Computed values

* MgTa2O5 (magnesium tantalum oxide) (Cmcm): r2SCAN meta-GGA magnetic moment per atom 0.00 μ_B/atom
* GeTa2O7 (P2_1/c): r²SCAN+rVV10 heat of formation -2.73 eV/atom
* titanium(IV) oxide (TiO2) (P-31m), ISPIN = 1: r²SCAN+U calculated bandgap energy 2.44 eV; vs experiment: TiO2 (anatase, I41/amd): band gap 3.2 eV (bulk value)
* Sr2SiS4 (P2_1): r²SCANh magnetic moment per atom 0.00 μ_B/atom
* CdTe (Pnma), (010) surface: r²SCAN+rVV10 E_surf 0.28 J m⁻²
* BiHfTaO6 (Pna21): HSE06 hybrid DFT Young's modulus calculated with HSE06 169 GPa, shear modulus calculated with the HSE06 hybrid functional 71 GPa, bulk modulus calculated with the HSE06 hybrid functional 91 GPa, specific acoustic impedance 41.4 MRayl
* Ba2Zn2Be2Mn2As2Te5 (I-4m2), (1 0 5) surface: r²SCAN+rVV10 E_surf 0.69 J m⁻²
* intermetallic Fr4Sr3CaBi4 (Pm): r²SCAN+rVV10 incompressibility 20 GPa